Calculated properties

reidite (ZrSiO$_4$), (001) face, 5.3 Å film
functional: PBE+rVV10L
ionization energy: 7.36 eV

HfSSe (P3m1), two-dimensional structure, 3 layers
functional: HSE06@PBE
ionization energy: 6.15 eV

(110)-oriented 3C-AlN surface, 13.9 Å film
functional: r2SCAN meta-GGA
ionization energy: 5.78 eV
lab value: AlN (P63mc): ionisation energy 9.5 eV (air-exposed epitaxial film, unchanged after sputter and anneal, synchrotron ARUPS)

(0001)-oriented InAlTe$_3$ surface (R$\bar{3}$), 6.5 Å film
functional: PBE+D3(BJ)
ionization energy: 5.11 eV

(110)-oriented ordered Sc$_{0.8}$Al$_{0.2}$N surface (I4/mmm), 8.9 Å film
functional: DFT (PBE)
ionization energy: 3.57 eV

Ge$_4$H, two-dimensional structure, with Cl for the outermost H
functional: r2SCAN meta-GGA
ionization energy: 6.12 eV

(11$\bar{2}$0)-oriented ordered Sc$_{0.5}$Ga$_{0.5}$N surface (P3m1), 8.4 Å film
functional: HSE06 hybrid DFT
ionization energy: 5.00 eV

ordered Sn$_{0.5}$Ge$_{0.5}$Se (Pmc2$_1$), two-dimensional structure, 2 layers
functional: rev-vdW-DF2
remark: doubtful
ionization energy: 4.22 eV

GaS, two-dimensional structure
functional: DFT (PBE)
ionization energy: 6.27 eV

ordered In$_{0.5}$Ga$_{0.5}$Se (P$\bar{3}$m1), two-dimensional structure, 1 layer
functional: r2SCAN+rVV10
remark: doubtful
ionization energy: 6.32 eV

(11$\bar{2}$0)-oriented α-GeTe surface (R3m), 16.9 Å film
functional: DFT-LDA
ionization energy: 5.02 eV

(100)-oriented Zr$_4$CAs$_4$ surface (I4/mmm), 4.6 Å film
functional: DFT (PBEsol)
ionization energy: 4.35 eV

PtTeSe, two-dimensional structure
functional: DFT (PBEsol)
remark: doubtful
ionization energy: 4.87 eV

(100)-oriented In$_2$GaAs$_3$ surface (I$\bar{4}$m2), 4.2 Å film
functional: HSE03
ionization energy: 5.34 eV

(010)-oriented RbYCdAs$_2$ surface (Cmc2$_1$), 7.5 Å film
functional: DFT (PBE)
ionization energy: 3.37 eV

(010)-oriented ordered Mg$_{0.5}$Zn$_{0.5}$O surface (Cm), 6.6 Å film
functional: DFT (PBE)
ionization energy: 5.73 eV

(010)-oriented In$_3$AsSb$_2$ surface (Imm2), 6.8 Å film
functional: revTPSS
ionization energy: 4.79 eV

(0001)-oriented A-type Y$_2$O$_3$ surface (P$\bar{3}$m1), 11.8 Å film
functional: DFT (PBEsol)
ionization energy: 6.40 eV

(001)-oriented KF surface (Fm$\bar{3}$m), 13.6 Å film
functional: PBE+D4
ionization energy: 5.91 eV
lab value: KF (Fm-3m): ionisation energy 10.44 eV (photoelectric threshold)

BiSb5Se3Te6 (Cm), sheet, 2 layers
functional: PBEsol+D3
ionization energy: 4.82 eV

rock-salt SrTe (Fm-3m), (110) surface, 9.4 Å film
functional: DFT (PBE)
ionization energy: 3.73 eV

(11$\bar{2}$0)-oriented CaPbS$_2$ surface (R$\bar{3}$m), 8.1 Å film
functional: DFT (PBEsol)
ionization energy: 4.47 eV

MgZn2Te3 (P3m1), (11-20) surface, 4.4 Å film
functional: DFT-LDA
ionization energy: 5.80 eV

monoclinic InSe, two-dimensional structure, 3 layers
functional: DFT-LDA
ionization energy: 5.69 eV

(010)-oriented Y$_2$Hf$_2$O$_7$ surface (C2/m), 14.1 Å film
functional: DFT (PBEsol)
ionization energy: 5.65 eV

shcherbinaite (V$_2$O$_5$), (010) face, 17.5 Å film
functional: DFT (PBE)
ionization energy: 6.62 eV

AlB$_3$P$_4$ (C2/m), two-dimensional structure, 2 layers
functional: optB88-vdW
ionization energy: 5.51 eV

(010)-oriented ordered In$_{0.5}$Al$_{0.5}$P$_{0.25}$As$_{0.75}$ surface (Cm), 8.2 Å film
functional: PBE0@PBE
ionization energy: 5.95 eV

(10$\bar{1}$0)-oriented wurtzite AlP surface (P6$_3$mc), 6.7 Å film
functional: DFT (PBEsol)
ionization energy: 5.77 eV

HfSnS2Se2 (P2/m), sheet, 2 layers
functional: r2SCAN+rVV10
ionization energy: 6.44 eV

BiSbSe$_3$ (R3m), two-dimensional structure, 2 layers
functional: r2SCAN+D3(BJ)
remark: doubtful
ionization energy: 5.46 eV

orthorhombic ZnGeN2 (Pna21), (100) surface, 8.3 Å film
functional: DFT (PBE)
ionization energy: 5.51 eV